According to r²SCAN, D022 VPt3 (space group I4/mmm) has a stabilisation energy of non-collinear magnetic order with respect to the lowest-energy collinear order of 0.0 meV per magnetic atom, an energy lowering due to spin noncollinearity with the structure frozen of 0.0 meV per magnetic atom, an E(lowest coplanar or collinear) − E(noncoplanar) of 0.0 meV per magnetic atom, an energy gain of the lowest magnetic state found (collinear or noncollinear) over the trial's own order of 0.0 meV per magnetic atom, a net magnetic moment per magnetic atom with unconstrained spin directions of 0.00 μ_B and a magnetization allowing for noncollinear spins of 0.00 T.

At the r2SCAN+U level, delafossite FeAgO2 (space group R-3m, no. 166) shows a stabilisation energy of non-collinear magnetic order with respect to the lowest-energy collinear order of 0.0 meV per magnetic atom, an energy lowering due to spin noncollinearity with the structure frozen of 0.0 meV per magnetic atom, an E(lowest coplanar or collinear) − E(noncoplanar) of 0.0 meV per magnetic atom, an energy gain of the lowest magnetic state found (collinear or noncollinear) over the trial's own order of 0.0 meV per magnetic atom, a net magnetic moment per magnetic atom with unconstrained spin directions of 0.00 μ_B and a magnetization allowing for noncollinear spins of 0.00 T.